| Crystal | Symmetry | Method | Result |
|---|---|---|---|
| Ce$_2$PuO$_6$ | P-3m1 | DFT (r2SCAN) | basal-plane hole effective mass 12 m0; m$_h$* (∥ c) 6.3 m0 |
| Al2O3 | Pna21 | DFT (r2SCAN) | m$_h$* (∥ c) 6.2 m0; effective hole mass parallel to a 10 m0; hole effective mass along [010] 12 m0 |
| Na$_3$ScCl$_6$ | P2$_1$/c | DFT (r2SCAN) | hole mass 6° off the ab-plane normal 4.6 m0; hole effective mass along [010] 13 m0; effective mass of holes at 6° to the a-axis 14 m0 |
| CsRb$_2$F$_3$ | Immm | DFT (r2SCAN) | hole effective mass along [010] 0.65 m0 |
| CsKMgCl$_4$ | P2$_1$/m | r2SCAN+rVV10 | hole effective mass along [010] 0.83 m0; effective mass of holes at 4° to the a-axis 13 m0 |
| Ba2Cu4USe6 | P21/c | DFT (r2SCAN) | hole effective mass along [010] 1.3 m0; hole effective mass m$_h$* at 4° to the [10−1] axis 5.2 m0; hole effective mass m$_h$* at 8° to the [101] axis 7.4 m0 |
| CsVCl$_3$ | P6$_3$/mmc | r2SCAN+U+rVV10 | basal-plane hole effective mass 18 m0; m$_h$* (∥ c) 10 m0 |
| Rb$_2$CaZrSe$_4$ | P2/m | r2SCAN+rVV10 | hole effective mass along [010] 0.27 m0; effective mass of holes at 2° to the a-axis 0.90 m0; hole mass 2° off the ab-plane normal 3.0 m0 |
| K10Be4O9 | P-1 | DFT (r2SCAN) | hole eff. mass (5° from bc-plane normal) 11 m0; hole effective mass m$_h$* at 7° to the [011] axis 28 m0 |
| FePdF$_6$ | R-3 | r2SCAN+U | basal-plane hole effective mass 1.7 m0; m$_h$* (∥ c) 2.4 m0 |
| LiCN | Pnma | DFT (r2SCAN) | effective hole mass parallel to a 4.5 m0; m$_h$* (∥ c) 12 m0; hole effective mass along [010] 29 m0 |
| GaPO$_3$Se | P1 | DFT (r2SCAN) | hole effective mass m$_h$* at 18° to the [101] axis 2.7 m0; effective hole mass at 15 degrees from the direction perpendicular to the a–c plane 4.8 m0; effective mass of holes at 25° to the a-axis 14 m0 |
| Li$_3$W(PO$_4$)$_2$ | C2/m | r2SCAN+U | hole eff. mass (3° from bc-plane normal) 18 m0; hole effective mass along [010] 18 m0 |
| SrSb2Se4 | Cmcm | r2SCAN+rVV10 | effective hole mass parallel to a 0.32 m0; m$_h$* (∥ c) 0.43 m0; hole effective mass along [010] 0.47 m0 |
| Li$_8$SiO$_6$ | P6$_3$cm | DFT (r2SCAN) | basal-plane hole effective mass 6.3 m0; m$_h$* (∥ c) 15 m0 |
| KTl$_2$NbO$_4$ | Pmn2$_1$ | r2SCAN+rVV10 | effective hole mass parallel to a 1.2 m0; m$_h$* (∥ c) 2.5 m0 |
| KAgMgCl$_6$ | C2 | r2SCAN+rVV10 | hole effective mass m$_h$* at 12° to the [10−1] axis 2.3 m0; hole effective mass along [010] 10 m0; hole effective mass m$_h$* at 12° to the [101] axis 23 m0 |
| Rb$_2$CdCrCl$_6$ | I4/mmm | r2SCAN+U+rVV10 | basal-plane hole effective mass 1.6 m0; m$_h$* (∥ c) 0.82 m0 |
| SrAgInF$_6$ | P4$_2$nm | DFT (r2SCAN) | basal-plane hole effective mass 3.7 m0 |
| Al2S3 | C2/m | DFT (r2SCAN) | hole effective mass at 6° from the c axis 0.55 m0; hole eff. mass (6° from bc-plane normal) 2.5 m0; hole effective mass along [010] 6.6 m0 |
| Cs$_3$Sr$_2$Br$_7$ | I4/mmm | r2SCAN+rVV10 | basal-plane hole effective mass 4.8 m0; m$_h$* (∥ c) 4.8 m0 |
| monoclinic potassium lead uranium chloride (KPb₂UCl₈) | P2/m, #10 | r2SCAN+U | hole effective mass m$_h$* at 8° to the [101] axis 30 m0 |
| C$_4$H$_{10}$Hg$_2$O$_6$P$_2$ | P2$_1$/c | r2SCAN+rVV10 | hole effective mass along [010] 2.7 m0; hole mass 2° off the ab-plane normal 8.8 m0 |
| Ca2HgAs2 | Cmc21 | r2SCAN+rVV10 | effective hole mass parallel to a 0.14 m0; hole effective mass along [010] 0.61 m0; m$_h$* (∥ c) 1.0 m0 |
| LaMn2AmO6 | Pmc21 | r2SCAN+U | m$_h$* (∥ c) 17 m0; hole effective mass along [010] 32 m0; effective hole mass parallel to a 32 m0 |
| SnNb2O6 | C2/c | DFT (r2SCAN) | hole eff. mass (34° from bc-plane normal) 0.48 m0; hole effective mass at 34° from the c axis 1.9 m0; hole effective mass along [010] 5.3 m0 |
| Sr$_2$CaMoO$_6$ | Pmmn | DFT (r2SCAN) | effective hole mass parallel to a 0.90 m0; m$_h$* (∥ c) 2.1 m0; hole effective mass along [010] 20 m0 |
| K$_7$O$_2$I$_2$Br | I4/mmm | r2SCAN+rVV10 | basal-plane hole effective mass 1.4 m0 |
| Cu$_2$NiPS$_4$ | I-4 | DFT (r2SCAN) | basal-plane hole effective mass 0.73 m0; m$_h$* (∥ c) 0.79 m0 |
| Zr(PO$_4$)F | C2/c | DFT (r2SCAN) | effective mass of holes at 17° to the a-axis 4.0 m0; hole effective mass along [010] 5.3 m0; hole mass 17° off the ab-plane normal 14 m0 |
| KAuF$_6$ | R-3m | DFT (r2SCAN) | basal-plane hole effective mass 3.7 m0; m$_h$* (∥ c) 9.1 m0 |
| Mg$_3$(BO$_3$)(OH)$_3$ | P6$_3$/m | DFT (r2SCAN) | basal-plane hole effective mass 28 m0; m$_h$* (∥ c) 48 m0 |